DFT results

1. HfO2, tetragonal, S.G. P42/nmc, 6.25% of cation sites occupied by Si, clamped to the polar phase's (001) plane at 0% biaxial strain, in its own lowest orientation, one quasi-random Hf30Si2O64 cell: PBEsol (remark: not checked against measurements; the tetragonal cell is distorted, and is tetragonal only on average) orientationally averaged ε_∞ 4.99
2. Ge in place of one Ni atom 1.7 Å below the Ni/Si-terminated NiSi(111) surface, axes b < a < c: RPBE on rescaled rev-vdW-DF2 geometries (remark: the same calculation in rev-vdW-DF2 missed its lab check on pure metals; metastable, as the impurity lies over 1 eV lower away from the site) Ge-for-Ni substitutional energy E_subst (reference states: pure solid Ge, pure ferromagnetic solid Ni) 2.33 eV, energy of the impurity at this site relative to the same kind of site 4.0 Å deep (negative means more stable here) -0.54 eV
3. Mo5Si3 (pentamolybdenum trisilicide) [I4/mcm, No. 140], interstitial silicon: r2SCAN (remark: not checked against measurements) migration volume ΔV_m along [001] 1.1 Å3, ν* (Vineyard), ∥ c 0.59 THz, magnitude of the imaginary frequency at the saddle point along c 1.4 THz
4. a-SiO2 (4.1 OH/nm²), reaction O-H* + HfCl4 → O-HfCl3* + HCl at a full inhibitor layer of tris(dimethylamino)(methyl)silane (bound by SiMe(NMe2)3 + H* → SiC5H15N2* + C2H7N; 1.4 per nm²), 1.45 nm² cell, gas at 10 Pa: transition-state theory on rev-vdW-DF2//r2SCAN+rVV10 (remark: not checked against measurements; one patch of a glass that a learned potential made; the slab has a lower form; with estimated vibrations) lg(r_net / s⁻¹) per site, competing pathways excluded, T = 150 °C -1.9, lg(r_net / s⁻¹) per site, competing pathways excluded, T = 250 °C -1.5, lg(r_net / s⁻¹) per site, competing pathways excluded, T = 350 °C -1.3
5. reduced-density amorphous InGaZnO4 (ρ = 5.24 g cm⁻³), H atom (of a hydroxyl; nearest O at 0.969 and 2.28 Å; its O has In at 2.22 Å (which has 5 O), In at 2.25 Å (6 O), In at 2.30 Å (5 O)) at interstitial H (charge +1; as a hydroxyl; nearest metals In at 2.6 Å, In at 2.7 Å, In at 2.7 Å, Zn at 2.7 Å and Zn at 3.6 Å): LAK on r2SCAN geometries (remark: such values missed their lab check, which had only other elements; a learned potential made the glass) ²H quadrupolar coupling constant (C_Q) 0.292 MHz, EFG tensor asymmetry 0.04
6. Si–O bond cleavage in SiF3-OSi(OSiH3)3 (a cluster model of SiO2) by HF2⁻ in aqueous solution, 3 further explicit waters, etchant at 1 mol/L, an alternative to the lowest path found, associative path: PBE0-D3(BJ)/SMD//B3LYP-D4 (remark: this method missed its lab check; rough, as a constrained structure stands in for a saddle) ΔG‡ at 25 °C (maximum rise in G from the reactants or any prior minimum) 42.7 kJ/mol
7. a-InGaZnO (In:Ga:Zn = 1:3:2), Ga atom (bonded to 4 O; 3.63 Å from the defect) at interstitial H (charge -1; as a hydroxyl; nearest metals Ga at 2.4 Å, Zn at 2.6 Å, In at 3.0 Å, Ga at 3.1 Å and Zn at 3.3 Å): LAK on r2SCAN geometries (remark: such values missed their lab check; a learned potential made the glass; metals trap two of the electrons, and in HSE06 such forms are almost never as stable as charge +1; includes a lasting rearrangement of the glass) NQCC C_Q for Ga-71 -19.0 MHz
8. borophosphosilicate glass (Si28B6P4O75, B:P:Si = 3:2:14), reaction P=O + H2O → P(OH)-OH of one molecule with one P=O bond, at one 1.45 Å bond picked as typical, with the attacked P bonded to O at 1.45, O at 1.57, O at 1.57 and O at 1.58 Å, and the double bond's O to P at 1.45 Å, the 2nd of 2 such, in the product: r2SCAN+rVV10 (remark: the glass is a bond-switching model) partial charge of the attacked phosphorus from Bader analysis 3.77 e, QTAIM charge of the double-bond oxygen atom -1.38 e, Bader charge of the oxygen from the molecule -1.37 e, partial charge (Bader) on the transferred H 0.66 e
9. gas-phase bond fission of ZrH2Cl yielding ZrH2 + Cl: PBE0-D3(BJ)//ωB97X-D3(BJ) (remark: not checked against measurements; a structure keeps a stray imaginary mode) bond dissociation energy (BDE) at 0 K 5.25 eV
10. one strontium atom on an unsupported, defect-free monolayer of 1T-TiS2: RPBE on r2SCAN+rVV10 geometries (remark: the same calculation in r2SCAN+rVV10 missed its lab check) E_b at the lowest-energy site, relative to the free atom (positive = bound) 4.03 eV, energy at the top of the pass-through barrier, relative to the atom far from the sheet 0.51 eV
11. single gas-phase pair of neutral N and Pd atoms, lowest electronic state found, the interaction energy over the bare nuclei's repulsion: scalar-relativistic r2SCAN (remark: not checked against measurements) screening function φ(1 Å) 0.00771, screening function φ(1.1 Å) 0.00470, screening function φ(1.2 Å) 0.00262, screening function φ(1.3 Å) 0.00119, screening function φ(1.4 Å) 0.000234, screening function φ(1.5 Å) -0.000372
12. gaseous Hf(NH2)3(NMe2), name: triamido(dimethylamido)hafnium: ωB97M-V//ωB97X-D3(BJ) energy change on structural relaxation of the cation after vertical ionization -0.80 eV